First-principles data

MnIr6Al5 (Cmmm) was studied in r2SCAN, where its average Bader volume of Mn equals 9.1 Å³, its average Bader volume of Ir equals 22.0 Å³ and its average Bader volume of Al equals 4.2 Å³.